PBEsol gives tetragonal Ti$_{2}$PbCaO$_{6}$ [P4mm, no. 99] a harmonic mean of the directional hole effective masses of 0.794 m_e.
GFN1-xTB (tight binding) gives tetragonal PbSi$_{9}$ [I$\bar{4}$, no. 82] (remark: doubtful: the gap is so narrow that the bands may be inverted) a harmonic mean of the directional hole effective masses of 0.288 m_e.
PBE+D3(BJ) predicts that trigonal Zn$_{3}$Cd$_{2}$MgO$_{6}$ [P3m1, no. 156] ((0001)-plane biaxial strain: +1%) (remark: doubtful: the gap is so narrow that the bands may be inverted) has a harmonic mean of the directional hole effective masses of 0.494 m_e.
GLLB-SC gives a sheet of WMoO6 (+1% biaxial strain in its plane) a harmonic mean of the directional hole effective masses of 1.398 m_e.
rev-vdW-DF2 predicts that trigonal ordered WS$_{0.5}$Se$_{0.5}$Te [P3m1, no. 156] ((0001)-plane biaxial strain: -3%) has a harmonic mean of the directional hole effective masses of 1.400 m_e, an elastic strain energy of 26.91 meV per atom and an average in-plane stress (σ$_{xx}$ + σ$_{yy}$)/2 (tensile > 0) of -6.753 GPa.
PBEsol predicts that monoclinic TiZr$_{2}$GeO$_{8}$ [Cm, no. 8] (under 10 GPa) (remark: doubtful) has a harmonic mean of the directional hole effective masses of 5.500 m_e.
revPBE predicts that orthorhombic MgPbSSe [Pmm2, no. 25] (remark: doubtful) has a harmonic mean of the directional hole effective masses of 0.564 m_e.
rev-vdW-DF2 gives ZrPtS4 [P2/m] a harmonic mean of the directional hole effective masses of 0.569 m_e.